DFT results

Compound	System	Functional	Remark	Bond length Cl-N (to the surface) [Å]	Height above the adsorbate-free surface's top heavy atom [Å]
pristine GaN(10-10)	Cl atom (bonded to N of the surface) of reacted Cl2 (split into Cl (on N) and Cl (on Ga)), areal coverage of 1.01 per square nanometer	r²SCAN+rVV10	other products may be lower	1.78	1.5